First-principles data

Formula; Space group; System; Functional; Remark; Result
Mg solute at the Ir Σ5(310)[001] STGB (fcc); -; solute coverage of 1.07 nm⁻²; r²SCAN; this method missed its lab check; min. E_seg, E(most stable segregation site) − E(most stable site in bulk Ir) -0.62 eV
TS for the homogeneous vapor-phase exchange of ligands that converts SiF4 and TiCl4 into SiClF3 and TiCl3F; -; singlet PES; ωB97X-D3(BJ); -; "bond-breaking Si···F distance 1.74 Å; Si–F Mayer BO (bond being broken) 0.73; bond-breaking Ti···Cl distance 2.37 Å; Ti–Cl Mayer BO (bond being broken) 0.69; distance between the Si and Cl atoms of the bond being made 2.30 Å; Mayer bond order of the forming Si-Cl bond 0.66"
α-aluminum oxide; -; N–Zn complex (N_O–Zn_Al), most stable geometry for each charge state; HSE; not checked against measurements; "charge-state transition level (-1/0) referenced to the VBM 2.04 eV; dε(0/-1)/dP, referenced to the VBM 0 meV/GPa; ∂(E_CBM − ε(0/-1))/∂P 51 meV/GPa"
surface step SiH3N(C(CH3)(NCH(CH3)2))(CH(CH3)2)* → SiH3* + iPr-amd* on Ni/Si-terminated NiSi (010) (cell setting b < a < c); -; iPr-amd: N,N'-diisopropylacetamidinate; RPBE//rev-vdW-DF2; "a lower, chelated state may have been missed; the surface itself rearranges; the barrier may be too low, as DFT didn't follow the whole path; may include a sideways shift of the top layer, which this method favours"; activation barrier relative to the adsorbed reactant 0.43 eV
TaN(100) (cubic, clean, distorted); -; "surface Ta atom (bonded to H and 5 N; 0.7 Å below the adsorbate-free surface's top heavy atom; one of 2 alike) beside intact adsorbed SiH2(NHtBu)2, surface concentration Γ = 0.65 nm⁻²"; r²SCAN on r²SCAN+rVV10 geometries; "the thin slab distorts; the surface is metastable, as it has a lower form"; "atoms-in-molecules (AIM) charge on Ta in the ground state 1.70 e; Bader atomic charge q(Ta) in the core-hole final state, hole charge counted 1.20 e; spread of initial-state Ta 4f7/2 binding-energy shifts over like sites (maximum minus minimum) 0.21 eV"
Ge dangling bond (back-bonds to two Ge and one Si) near the interface of SiO2 on strain-relaxed Si0.25Ge0.75(001); -; 0.5 Å into the Si0.25Ge0.75 from interface 2, total charge 0, reaction: Ge• + H2O → Ge-OH + H; r²SCAN; "one path at one site in one model; the released atom ends up bonded, not free; an end point may not be fully relaxed; more than one step, with one saddle converged; not checked against measurements"; TS energy referenced to the separated reactants, neutral dangling bond and gas-phase H2O 1.55 eV
Si(100)-(2×1), with one F on each dimer atom; -; "etch step (*Si)2(*SiF)SiF + F(g) → (*Si)2SiF2 + *SiF• (F• breaking the Si-Si dimer bond; biaxially strained by -2%), 1.14 nm² cell"; HSE06-D3(BJ)//r²SCAN+rVV10; not checked against measurements; ΔE (separated reactants → product) -3.77 eV
W diffusion along the coincidence interface of Ru(0001) with N-terminated TiN(111); -; 16:13 coincidence cell, rotation angle 13.9°, TiN strained by 0.3% and 0.3%; GGA-PBEsol; "the same calculation in r2SCAN missed its lab check; an idealized interface"; "energy of substitutional W relative to the lowest-energy W configuration there 0.00 eV; ΔE(W_Ru–V_Ru) vs. the lowest-energy W configuration there 1.07 eV"
CH4 adsorbed on the Al/Cu-terminated (001) surface of η2-CuAl, indexed with b < c < a; -; -; r²SCAN+rVV10//rev-vdW-DF2; the same calculation in rev-vdW-DF2 missed its lab check on binding energies; "harmonic Gibbs free energy of adsorption at 10 Pa and 200 °C 0.63 eV; harmonic Gibbs free energy of adsorption at 10 Pa and 300 °C 0.77 eV; harmonic Gibbs free energy of adsorption at 10 Pa and 400 °C 0.92 eV"
cyclo[CCCCHCH] adsorbed on Ru(10-15) precovered with 8.9 O per nm²; -; slab cell with a surface area of 1.35 nm²; rev-vdW-DF2; "the layer rearranges into a higher form than its reference, and a lower one may exist; the search may have missed a lower arrangement of the layer"; "net Bader charge of the adsorbate -0.65 e; adsorbate-induced work function change -0.50 eV; highest-frequency harmonic mode of the adsorbate 3126 cm⁻¹"
zinc oxide; -; vanadium at the Zn position, defects with charge +1 and 2 unpaired electrons, no phonon scattering by free carriers, mean over crystal directions; HSE06 (partly with r²SCAN force constants) + T-matrix and Boltzmann transport; "the same calculation in r2SCAN missed its lab check on dopants that give free carriers; the defect's scattering is probably a little low; leaves out scattering by the defect's spin or reorientation"; "lattice thermal conductivity κL (300 K, 1e17 defects/cm³) 54.1 W/mK; phonon thermal conductivity at 300 K and a defect density of 1 × 10¹⁸ cm⁻³ 54.1 W/mK; κL at 300 K with 1 × 10¹⁹ defects/cm³ 53.6 W/mK; κ_latt(300 K) at a defect concentration of 1×10²⁰ cm⁻³ 49.6 W/mK; lattice thermal conductivity at 300 K for a defect concentration of 1 × 10²¹ cm⁻³ 33.3 W/mK"
reaction Mo(Cp)* + H* → Mo* + CpH* on Si-terminated Mo5Si3(110); -; -; harmonic transition-state theory on rev-vdW-DF2; this method missed its lab check on barriers; "log10(kf/s⁻¹) at 200 °C, per site at unit coverages -26.8; log10(kf/s⁻¹) at 300 °C, per site at unit coverages -19.9; log10(kf/s⁻¹) at 400 °C, per site at unit coverages -15.0; log10 of the reverse rate coefficient in s⁻¹ per surface site at 300 °C, for unit coverages of the reacting species 1.5"
InP; F-43m; interstitial F at the In core of the 90° Shockley partial, Burgers vector 1/6⟨112⟩, line along ⟨110⟩, glide plane (111), core structure: glide set, with the double-period reconstruction, one defect per 16.7 Å of line; HSE06 on r²SCAN geometries; not checked against measurements; "thermodynamically stable defect charge state at the core, EF at 64% of the band gap above the VBM 1 e; ground-state charge of the defect in bulk material away from the dislocation, Fermi level 64% of the gap above the valence band edge -1 e; +1/-1 charge-state transition energy in the bulk crystal, away from the dislocation, referenced to the bulk valence band edge 0.38 eV"
a-InGaZnO (In:Ga:Zn = 2:1:3); -; "In atom (neighbours O at 2.09, 2.21, 2.21, 2.23 and 2.37 Å; H at 1.88 Å; nearest metal Zn at 2.95 Å; 1.88 Å from the defect) at an O vacancy holding one H (charge -1; as H on metal; the missing O was bonded to 2 In, 1 Ga and 1 Zn; nearest metals In at 2.0 Å, In at 2.2 Å, Zn at 2.5 Å, Ga at 3.0 Å and Zn at 3.1 Å)"; HSE06 on r²SCAN geometries; "such values missed their lab check, which had only other elements; a learned potential made the glass; metals trap two of the electrons, and in HSE06 such forms are almost never as stable as charge +1"; "¹¹⁵In NMR quadrupolar coupling parameter C_Q -270 MHz; EFG tensor asymmetry 0.68"
gallium nitride; -; Ca–Sn complex (Ca_Ga–Sn_Ga), charge +1, spin 1/2, about C1 symmetry, nucleus: Ca with 5 N at 2.19 to 2.96 Å, part of the defect, 2.24 Å from the atom with the most spin; PBEsol on HSE06 geometries; the isotropic part lacks core polarization; "⁴³Ca Fermi-contact hyperfine constant 3.39 MHz; anisotropic ⁴³Ca hyperfine constant b (A∥ = a + 2b) -5.30 MHz"
Al2O3/Si(001) stack; -; "Si dangling bond (backed by two Si and one O) (charge +1; 0.1 Å into the Si from the interface; nearest its centre are Si at 0.0 Å, O at 1.7 Å and O at 1.8 Å) in a stack"; PBEsol on HSE06 geometries; "atoms' shifts narrowly missed their lab check; one small model of the interface"; "defect-induced Si 2p BE shift in the initial-state approximation (one atom, 0.0 Å from the defect center) 2.01 eV; defect-induced O 1s BE shift in the initial-state approximation (one atom, 1.7 Å from the defect center) 1.09 eV; defect-induced O 1s BE shift in the initial-state approximation (one atom, 1.8 Å from the defect center) 2.70 eV; defect-induced Si 2p BE shift without final-state effects (one atom 2.4 Å from the defect center, lower signed value of the 2 site types there) 0.47 eV; initial-state contribution to the defect-induced Si 2p binding-energy shift ΔEB of an individual atom 2.4 Å from the defect center (algebraically higher of 2 distinct shifts at that distance) 0.70 eV; defect-induced Al 2p BE shift in the initial-state approximation (one atom, 2.7 Å from the defect center) 1.32 eV"